Computed values

- LiBC (lithium borocarbide) in P63/mmc, (0001) surface plane, another cut: r2SCAN (remark: may be polar) surface energy 2.1 J/m2
- CsRu2As2 in I4/mmm, (001) surface: PBE surface energy 0.2 J/m2
- (010) Lu2HgS4 surface in P2/c: r2SCAN+rVV10 surface energy 0.2 J/m2
- PON (phosphorus oxynitride) in P32, (10-10) surface plane: r2SCAN surface energy 1.4 J/m2
- Nb5B8O2 in P-3m1, (0001) surface: r2SCAN surface energy 0.0 J/m2
- (101) YScS3 surface in Pnma: r2SCAN+rVV10 surface energy 0.9 J/m2
- (103) BaAg2As2 surface in I4/mmm: PBE surface energy 0.3 J/m2
- (10-1) BiRhTe surface in Pc: r2SCAN+rVV10 surface energy 0.9 J/m2
- (101) Sc2CO surface in I41/amd: r2SCAN surface energy 1.6 J/m2
- (112) tetragonal dimolybdenum boride surface in I4/mcm: PBE surface energy 3.1 J/m2
- (001) LaYIr2 surface in Pmmn: PBE surface energy 0.6 J/m2
- (111) BaNi2As2 surface in P4/mmm: r2SCAN surface energy 0.7 J/m2